First-principles data

[DFT-r2SCAN] Sc2InAl [Cmmm]: average Sc Bader charge = 1.25 e, average In Bader charge = -1.38 e, average Al Bader charge = -1.13 e
[DFT-r2SCAN] MgZr2Rh2 [No. 71]: unscreened free-electron (Drude) plasma energy = 4.24 eV, smallest principal Drude plasma energy ħω_p = 3.67 eV, lowest plasmon energy = 11.88 eV, α_s (opaque sample) = 45 %, VLT (10 nm film) = 27 %, width of the hyperbolic region = 0.00 eV